Compound	Case	Theory	Remark	Segregation energy of indium relative to the middle of the film, negative if favourable [eV per In]
(0001) slab in vacuum with 7 cation layers cleaved from bulk wurtzite GaN (space group P6_3mc)	2×2 slab, 3 OH⁻ on the positive face and 3 H⁺ on the negative face, 1 In on the Ga sublattice per 35 Å² cell, in the outermost cation layer next to the H⁺-covered face	one-shot HSE06 on r²SCAN+rVV10 orbitals and geometries	the same calculation in r2SCAN+rVV10 missed its lab check	0.007
(0001) slab in vacuum with 7 cation layers cleaved from bulk wurtzite AlN (space group P6_3mc)	2×2 cell (33 Å²), OH⁻ on the +P face and H⁺ on the −P face, 3 each, 1 In-for-Al substitution(s) in the outermost cation layer at the +P surface	PBEsol on r²SCAN+rVV10 geometries	the same calculation in r2SCAN+rVV10 missed its lab check	-1.037